Calculated properties

Formula, Space group, Case, Functional, Remark, Result
Si–Si bond cleavage by HF in water at the (100)-like SiF2-Si edge site of the H-terminated Si10 cage cluster, -, "plus 3 explicit H2O, etchant conc. 1 M, proceeding associatively", PBE0-D3(BJ)/SMD//B3LYP-D4, "this method missed its lab check; the change with temperature is unreliable; B3LYP-D4 and ωB97M-V disagree, so the saddle may be misplaced", "log10 k (Eyring, per bond, k in s⁻¹, 80 °C, 1 M etchant) 1.6"
the gas-phase ion-pair formation e⁻ + Ir(OMe) → Ir⁻ + OCH3⁺ (rearranged) + e⁻, -, -, CCSD(T)//ωB97X-D3(BJ), not checked against measurements, 0 K thermochemical threshold energy 8.39 eV
"rough Rh(111) (fcc, 0.5 ML self-adatoms, random lattice sites)", -, "mean value from 2 model surfaces, 100 Å² per periodic surface cell", r2SCAN meta-GGA, not checked against measurements, fraction of reflected electrons with conserved in-plane wavevector 0.25; fraction of electrons undergoing interband reflection 0.51
LuAl3, #221, V_{Al}, r2SCAN meta-GGA, this method missed its lab check on diffusion in compounds, "migration energy 0.92 eV; diffusion activation energy Q, E_f + Em, stoichiometric composition at 300 °C 2.24 eV"
clean (110) facet of Mo, -, "reaction Hf(MeCp)2Me(OMe) → Hf(MeCp)2(OMe)* + Me* (Hf(MeCp)2Me(OMe) = methoxo(methyl)bis(methylcyclopentadienyl)hafnium), slab cell with a surface area of 1.12 nm²", r2SCAN+rVV10, not checked against measurements, "annealed-surface reaction energy, separated reactants to adsorbed products -3.41 eV"
bare Pt(111), -, "MoCl5 adsorbed on a full inhibitor layer of acetylacetone (enol) (bound by Hacac → C5H7O2* + ½ H2; 2.4 per nm²), less one molecule per cell,, 1.67 nm² cell", optB88-vdW//r2SCAN+rVV10, not checked against measurements; its electronic state is in doubt, molecular ΔE_ads (negative for binding) -2.37 eV
Ti at the Σ5 (310)[001] symmetric tilt grain boundary in fcc Cu, -, "substituting for Cu, 1.24 solute atoms per nm²", PBEsol + Landauer transport, the same calculation in r2SCAN missed its lab check on pure metals' clean boundaries; may not be converged; its magnetic state is unsure, spin-up specific resistance 0.611 fΩ m²; spin-down resistance-area product 0.611 fΩ m²
amorphous SiO2 with 4.1 F atoms/nm², -, "O atom (in C4H12HfO4; bonded to C and Hf, and to Si of the surface) of reacted Hf(OMe)4 (split into C3H9HfO3 (on O) and CH3O (on Si)), coverage = 0.69/nm2", HSE06 ΔSCF on r2SCAN+rVV10 geometries, "its lab check passed, but had no case like this; one small patch, and a learned potential made the glass; the surface is metastable, as it has a lower form; other products may be lower", oxygen 1s ionisation energy referred to the adsorbate-free surface's vacuum level after calibration against a single measured line 538.88 eV; XPS chemical shift of O 1s from the substrate component 0.08 eV
the gas-phase reaction Ag(guan) → Ag + guan, -, "guan: N,N'-diisopropyl-2-dimethylamidoguanidinato", PBE0-D3(BJ), not checked against measurements, "bond dissociation energy at 298 K (as an enthalpy) 173.7 kJ mol⁻¹; ΔrS(298 K, 1 bar) 132 J/(mol K)"
zinc-blende GeSi, F-43m, "Pb on Si's site, ordered model, neutral, 1e20 defects/cm³", r2SCAN + T-matrix and Boltzmann transport, "this method missed its lab check; the real, disordered material conducts heat much less well", "lattice thermal conductivity suppression (1 − κL/κL,0) at room temperature 69 %; increase in inverse thermal conductivity at room temperature 18 m K/kW"
"initially bare amorphous HfO2, after replacing 7.5 O per nm² by 2 Cl each", -, 1.20 nm² cell, rev-vdW-DF2//r2SCAN+rVV10, "a rebuilt layer, which a real surface needn't reach; one patch of a glass that a learned potential made; the slab may be too thin", "change in the vacuum level from the unmodified surface, with potentials aligned deep in the slab 1.92 eV"
the gas-phase dissociation Mo(O)Me → MoMe + O, -, -, CCSD(T)//ωB97X-D3(BJ), not checked against measurements; some of this molecule's thresholds have a large triples correction, bond cleavage energy at 0 K 6.16 eV
"acetone adsorbed on bare cubic TaN(100), distorted", -, "intact molecule, surface coverage 0.65 nm^-2", r2SCAN+rVV10, "the thin slab distorts; the surface is metastable, as it has a lower form", shortest bond from adsorbate C to surface Ta 2.29 Å; shortest bond from adsorbate O to surface Ta 1.91 Å; largest C-O bond length change upon adsorption 0.275 Å; largest C-C bond length change upon adsorption 0.012 Å; largest C-H bond length change upon adsorption 0.010 Å
4H-SiC, -, "Ti_{i}, 4H polytype, charge 0, spin 1, about Cs symmetry, nucleus: C with 4 Si at 1.88 to 1.89 Å, 4.99 Å from the atom with the most spin, mean of 2 alike", PBEsol on HSE06 geometries, the ground state is unsure, ¹³C Fermi contact term a 8.67 MHz; anisotropic ¹³C HFC A_aniso (A∥ = A_iso + 2A_aniso) 0.34 MHz; local spin population from Voronoi analysis 0.007 electrons
gaseous BCl2(NSi2H6), -, name: dichloro(disilylamino)borane, ωB97M-V without VV10//ωB97X-D3(BJ), not checked against measurements, "α_iso (static, electronic) 14.8 Å^3"
wurtzite ZnO, -, "N_{O}, charge state -1", DFT (PBEsol), -, on-site spring constant k_min of nitrogen in the most compliant direction 17.3 eV/Å²; middle eigenvalue of the on-site force-constant matrix of N 18.3 eV/Å²; maximum principal value of the onsite force-constant tensor Φii of the nitrogen atom 18.3 eV/Å²
cation-codoped polar orthorhombic ZrO2 containing Sc (6.25% of cation sites) and Mo (3.12% of cation sites), -, "fully relaxed (zero stress), one Zr29Sc2MoO64 SQS realization, single ferroelectric domain, Voigt axes 1 ∥ long lattice vector and 3 ∥ P counted from fluorite", DFT-LDA, not checked against measurements, elastic constant C44 84 GPa; elastic constant C55 89 GPa; elastic constant C66 126 GPa
NaCl-type Al0.75Sc0.25N with zinc substituting for 8.33% of the cations and oxygen for 8.33% of the anions, -, "no applied stress, one SQS realization with cell contents Al32Sc12Zn4N44O4", r2SCAN+rVV10, -, volume per cation site 18.37 Å^3
PdLi3, #225, structure optimized with r2SCAN, LAK + Boltzmann transport with a constant mean free path, the same calculation in r2SCAN missed its lab check, Hall carrier concentration nH at 295 K (from the magnitude of the mean RH) 2.30 ×10²² cm⁻³; Hall mobility at 295 K normalized to a 1 nm mean free path 2.04 cm²/(V s)
Si3Ge (P-4m2) with a substitutional As concentration of 2.5×10²⁰/cm³ (2.08% of Ge lattice sites), -, "ordered alloy, neutral dopants in a periodic supercell, undoped r2SCAN lattice parameters, without SOC", LAK on r2SCAN geometries, not checked against measurements, "relative band velocity at EF (doped/undoped, with the dopant-array band-folding correction) 0.99; spectral weight of the band crossing EF after unfolding 91 %; relative As weight in the band's Fermi-surface states 4.0 %; projection of the pristine host band onto the atom the dopant replaces, at the Fermi surface 0.9 %"
"In-Ga-Zn oxide (amorphous, 5:1:3 metal atomic ratio)", -, "In atom (with a share of the trapped electrons; neighbours O at 2.10, 2.17, 2.18, 2.41 and 2.41 Å; nearest metal In at 3.04 Å; 2.58 Å from the defect) at an O vacancy holding one H (charge -1; as H on metal; the missing O was bonded to 3 In and 1 Zn; nearest metals In at 1.7 Å, Zn at 2.1 Å, In at 2.5 Å, In at 2.6 Å and In at 3.4 Å)", LAK ΔSCF on r2SCAN geometries, "not checked against measurements; a learned potential made the glass; it may ionize in a larger cell; metals trap two of the electrons, and in HSE06 such forms are almost never as stable as charge +1; without the cell's charged background, about 0.2 eV higher per unit of positive charge", In 3d core-level binding energy shift relative to the In average in the defect-free film -0.70 eV
free pair of neutral lithium and argon atoms, -, "lowest electronic state found, unrestricted calculation", scalar-relativistic r2SCAN, -, expectation value of S² at a separation of 0.25 Å 0.75; expectation value of S² at a separation of 0.3 Å 0.75; expectation value of S² at a separation of 0.35 Å 0.75; expectation value of S² at a separation of 0.4 Å 0.75; expectation value of S² at a separation of 0.45 Å 0.75; expectation value of S² at a separation of 0.5 Å 0.75
diamond cubic Si, -, "B_{Si}-Zn_{Si} complex, charge 0, spin 1/2, about Cs symmetry, nucleus: Si with 4 Si at 2.36 to 2.37 Å, 3.81 Å from the atom with the most spin, mean of 2 alike, the higher in isotropic coupling's size of 2 such", r2SCAN on HSE06 geometries, the ground state is unsure; probably depends on the cell's size, local spin population from Voronoi analysis 0.027 electrons
gaseous GeBrI⁺, -, "doublet, cation of: bromoiodogermylene", ωB97X-D3(BJ), -, harmonic vibrational frequency of mode 1 of 3 (ascending order) 82 cm⁻¹; harmonic vibrational frequency of mode 2 of 3 (ascending order) 252 cm⁻¹; harmonic vibrational frequency of mode 3 of 3 (ascending order) 363 cm⁻¹